Computed values

Task: estimate the ωB97X-D3(BJ) result for gaseous PdF4⁺ (doublet, in loosely held pieces, cation of: palladium tetrafluoride) (remark: a ground state's spin is unsure).
Answer: shortest Pd–F distance 1.785 Å

Q: What does r2SCAN give for a Zn atom (bonded to 4 O at 1.92 to 2.13 Å) (the lower in coupling of 2 such) in amorphous In-Ga-Zn oxide (In:Ga:Zn = 2:1:3) (defect-free, quenched sample 2) (remark: such values missed their lab check; a learned potential made the glass; the sign means little, as η is near 1)?
A: The ⁶⁷Zn quadrupolar coupling constant C_Q is -25.5 MHz and the EFG asymmetry parameter η is 0.94.

Q: What does harmonic transition-state theory on r2SCAN+rVV10//rev-vdW-DF2 give for the reaction CuCl* → Cu* + Cl* on Al-terminated θ-CuAl2(001) precovered with 6.8 CH3 per nm² (1.46 nm² cell) (remark: the same calculation in rev-vdW-DF2 missed its lab check on clean surfaces' barriers; the surface itself rearranges; the layer rearranges into a higher form than its reference, and a lower one may exist; an adsorbed atom has sunk below the surface; the saddle has no imaginary mode on a rigid slab)?
A: The log10 k<sub>b</sub> (s⁻¹ per site, unit coverages) at 300 °C is 3.8.

Task: estimate the ωB97X-D3(BJ) result for gaseous ZnCl(O2CH)⁺ (doublet, rearranged, cation of: chloro(formato)zinc).
Answer: zero-point energy correction 0.628 eV, lowest harmonic vibrational frequency 54 cm^-1 and ω<sub>max</sub> (harmonic) 3018 cm^-1

Task: estimate the RPBE//rev-vdW-DF2 result for the reaction SiH(CH3)2* → SiHCH3* + CH3* on Cu(111).
Answer: activation energy (E<sub>a</sub>) relative to the adsorbed reactant state 1.44 eV

Q: What does PBEsol give for the polar Pca2₁ phase of HfO<sub>2</sub> with 6.25 cat.% Si ((111) film at -1% biaxial strain, one quasi-random Hf30Si2O64 cell) (remark: not checked against measurements)?
A: The lattice parameter a is 5.260 Å, the cell length b is 4.967 Å and the cell parameter c is 5.004 Å.

Q: What does PBE0-D3(BJ) on r2SCAN+rVV10 geometries give for amorphous carbon-doped silicon oxide (SiCOH) with a methyl/Si molar ratio of one third (represented by Si<sub>30</sub>C<sub>10</sub>O<sub>55</sub>H<sub>30</sub>) (over 5 cells of 125 atoms) (remark: the glass is a bond-switching model)?
A: The calculated median HOMO–LUMO gap at the Γ point, tail states included is 8.00 eV.

Task: estimate the scalar-relativistic r2SCAN result for an isolated pair of neutral F and Sb atoms (lowest electronic state found).
Answer: HOMO eigenvalue at an interatomic distance of 0.5 Å -3.00 eV, HOMO eigenvalue at an interatomic distance of 0.6 Å -4.24 eV, HOMO eigenvalue at an interatomic distance of 0.7 Å -4.64 eV, HOMO eigenvalue at an interatomic distance of 0.8 Å -4.57 eV, HOMO eigenvalue at an interatomic distance of 0.9 Å -3.89 eV and HOMO eigenvalue at an interatomic distance of 1 Å -4.71 eV